* CoNi2Sb (P4/mmm, No. 123): vdW-DF-C09 density of states N(E) averaged over approximately EF ± 0.4 eV 0.952 states/eV per atom
* Ca4NBiSe (Cmcm), Sn substituting for Bi, 1 in 4: r²SCAN cell length a 6.720 Å, b lattice parameter 15.61 Å, c lattice constant 6.725 Å, avg. dopant–NN distance (9 neighbors) 3.292 Å, relative change in volume per atom -0.119 %
* Au2AgZn (P4/mmm, No. 123), (110) facet, 10.4 Å film: r²SCAN E_surf 0.9 J/m2
* Au5Ga2Sn2 (P-1, No. 2): r²SCAN density of states N(E) averaged over approximately EF ± 0.4 eV 0.321 states/eV per atom
* CsNaTe (P4/nmm), (100) surface, 7.9 Å film: LDA (remark: doubtful: it includes the strain energy of another functional's geometry) E_surf 0.3 J/m2
* Ta3NbC4 (R-3m, No. 166), N replacing C (site 4 of 5), 4.17% N: r2SCAN+SOC density of states N(E) averaged over approximately EF ± 0.4 eV 0.315 states/eV per atom
* LuPO4 (lutetium phosphate) (I4_1/a, No. 88), (001) facet, 5.5 Å film: r2SCAN+rVV10 E_surf 1.1 J/m2
* PdNi4In (F-43m, No. 216), Pb replacing In, 1 in 4: GGA-PBEsol density of states N(E) averaged over approximately EF ± 0.4 eV 1.188 states/eV per atom
* FePt4Pd4 (I4/mmm, No. 139): HSE06 density of states N(E) averaged over approximately EF ± 0.2 eV 0.431 states/eV per atom, spin polarization around the Fermi energy -48.77 %, highest spin magnetic moment among all atomic sites 3.812 μB
* CrCoAl5 (P4/mmm, No. 123): LDA density of states N(E) averaged over approximately EF ± 0.4 eV 0.497 states/eV per atom, spin polarization around the Fermi energy 12.47 %, highest spin magnetic moment among all atomic sites 2.193 μB
* La2ScRh4P3 (P-4m2), neutral La interstitial, 30-atom cell: mBEEF density of states N(E) averaged over approximately EF ± 0.4 eV 0.577 states/eV per atom
* TiHf2NbC4 (R3m, No. 160): GGA-PBEsol formation enthalpy -0.9 eV per atom
* La3Ir2 (R-3, No. 148), Hf replacing La (14-fold site), 1 in 18: HSE06 density of states N(E) averaged over approximately EF ± 0.4 eV 0.642 states/eV per atom
* RbInPo (P21/m): GGA-PBEsol atomic volume 41 Å³/atom
* TiMo (Pmmn, No. 59), (010) facet, 7.9 Å film: r²SCAN E_surf 2.6 J/m2
* CeCuOTe (P4/nmm), (100) surface, 6.0 Å film: PBEsol+SOC magnetization M 0.2 Bohr magnetons per atom
* RbO2F2 (C2/m, No. 12), (100) facet, 10.0 Å film: GGA-PBEsol E_surf 0.1 J/m2
* Sc6PtSe2 (P-62m): HSEsol atomic volume 20 Å³/atom
* Ca4PdAu2Ag (R-3m): HSE06 (remark: doubtful: it includes the strain energy of another functional's geometry) formation enthalpy -0.6 eV per atom
* Ca2GaAl (Cmcm, No. 63), neutral Ga-on-Al antisite, 32-atom cell: r²SCAN density of states N(E) averaged over approximately EF ± 0.4 eV 0.557 states/eV per atom
* La2NiTiO6 (R-3, No. 148), neutral O-site vacancy, 30-atom cell: HSE06 (remark: not the ground state) calculated largest gap near EF 1.464 eV, calculated E_LUMO − E_HOMO 1.227 eV, net spin magnetization integrated over the cell 6 μB, highest spin magnetic moment among all atomic sites 1.732 μB
* double perovskite Ba2YOsO6, (110) facet, 8.8 Å film: GGA-PBEsol (remark: not the ground state; doubtful) E_surf 1.4 J/m2
* Pt2Pd7 (P-62m, No. 189), neutral Pt-on-Pd antisite (11-fold site), 27-atom cell, Pd-rich: PET-MAD-S 1.6 (machine-learned potential) defect formation enthalpy ΔHf -0.3 eV
* Ir2AuZn3 (P4/mmm, No. 123), (101) facet, 11.6 Å film: GGA-PBEsol E_surf 2.0 J/m2
* YSc5AlN7 (Cm, No. 8), O replacing N (site 2 of 7), 1 in 14: SCAN+rVV10 (remark: doubtful: it includes the strain energy of another functional's geometry) ΔE_sub -3.0 eV
* Mg3Y3AuCu2 (P-62m, No. 189), (10-10) facet, 19.2 Å film: r2SCAN+SOC work function 3.1 eV
* Sc3InN4 (Pmmn, No. 59), (001) facet, 12.7 Å film: HSE06 electron affinity (EA) 4.0 eV
* TaBi6O12 (R-3): vdW-DF3-opt2 (remark: doubtful: a reported test of magnetic order or of stability may not show what is said of it) density of states N(E) averaged over approximately EF ± 0.4 eV 0.427 states/eV per atom
* CdHgZnSe3 (Cm, No. 8): r2SCAN+SOC harmonic mean of the directional hole effective masses 0.131 mₑ
* Sr2Zn3O5, (010) film, about 8 Å thick (on the ordered crystal's own axes), with Cd for the outermost Zn: HSE06 electron affinity (EA) 2.5 eV
* Cd3Hg3S2Se4 (P1, No. 1): PET-OMAD-S (machine-learned potential) polycrystalline transverse sound velocity 1.455 km/s, ΘD (elastic) 162.5 K
* Ti3MoCo2Si2Ge (Pm, No. 6): LDA (remark: doubtful: it includes the strain energy of another functional's geometry) enthalpy of mixing ΔH_mix from the Amm2 end members Ti3MoCo2Si3 and Ti3MoCo2Ge3 -18.25 meV per atom